Calculated properties

Fe substituting for Si (Fe_Si) in sinoite (Si₂ON₂) was studied in r2SCAN, where its number of unpaired electrons in the 0 charge state equals 4, its number of unpaired electrons in the -1 charge state equals 5, its number of unpaired electrons in the -2 charge state equals 4, its Fe site-projected magnetic moment inside the PAW augmentation sphere, defect charge 0 equals 3.27 Bohr magnetons, its Fe site-projected magnetic moment inside the PAW augmentation sphere, defect charge -1 equals 3.95 Bohr magnetons and its Fe site-projected magnetic moment inside the PAW augmentation sphere, defect charge -2 equals 3.46 Bohr magnetons.